According to r2SCAN, KFeCl4 (P21/c) (spins alternating (010) planes) has a largest atomic spin magnetic moment of 3.903 Bohr magnetons and a ΔE relative to the FM-initialized calculation of -2.58 meV per Fe atom.
According to PBE, Na2BiSbO6 (R3) (-1% biaxial strain in the (0001) plane) has a strain energy of 2.307 meV per atom and a mean in-plane stress σ_∥ (positive = tensile) of -2.364 GPa.
At the PBEsol level, a 2D sheet of As2Se3 (-1.6% uniaxial strain along a shortest lattice vector) shows an EA of 3.83 eV.
According to PBE, Hf3SnO8 (P3m1) (-3% biaxial strain in the (10-10) plane) (remark: doubtful) has a harmonic average of the effective mass of holes over crystal directions of 1.964 m₀.
At the PBEsol level, WSeTe (Pm) shows a mean density of states in a window of roughly ±0.4 eV centred on E_F of 0.287 states/eV per atom.
According to PBEsol, HgCu2Cl4 (I-42m) has a V/N of 23.3 Å3/atom.
At the SevenNet-l3i5 (machine-learned potential) level, FeRu (Cmmm) shows a formation energy from the elements of 0.15 eV/atom.
According to PBE, Zn2AgPt2Gd (Imm2) (+1.2% biaxial strain in the (001) plane) has a maximum distance from Zn to its first-shell neighbors of 3.282 Å and a lattice strain perpendicular to the (001) planes of -1.167 %.
According to PBE, a 2D sheet of Sn2ZnO3 has a formation energy from the elements of -1.16 eV/atom.
At the r2SCAN level, Ga3InSe4 (P3m1) (-1.5% biaxial strain in the (0001) plane, other dimensions held) (remark: doubtful) shows a conduction-band effective mass of 0.13 m₀.
At the EAM (force field) level, AgPdAu2 (F-43m) shows a lowest q = 0 optical phonon frequency ν_opt (minus sign if imaginary) of 97.99 cm-1.
According to PBE, NbTaK2O6 (R3m) (+0.75% biaxial strain in the (0001) plane) has a lattice parameter along the a axis of 5.758 Å, a lattice constant c of 13.99 Å, a crystallographic density D_x of 5.558 g/cm³, a ⟨d_NN⟩ of 2.096 Å, a minimum first-shell coordination distance d_min of O of 1.920 Å and a maximum distance from O to its first-shell neighbors of 2.147 Å.